r²SCAN run on Cu3S2F2 [P21/c] finished: worst-axis resistivity scaling figure of merit ρ0 × λ = 516 ×10⁻¹⁶ Ω m²
r²SCAN run on NbFeIrGa [F-43m] finished: interband imaginary permittivity ε″ at 0.5 eV = 56, interband imaginary permittivity ε″ at 0.75 eV = 30, interband imaginary permittivity ε″ at 1 eV = 23, interband imaginary permittivity ε″ at 1.25 eV = 23, interband imaginary permittivity ε″ at 1.5 eV = 24, interband imaginary permittivity ε″ at 2 eV = 24
r2SCAN+rVV10 run on TlPbI2Cl [Cmcm] finished: valence-band separation Ev1 − Ev2 = 0.09 eV
r²SCAN run on CoNi2Cu [R-3m] finished: local magnetic moment on Co = 2.00 μ_B, local magnetic moment on Ni = 0.71 μ_B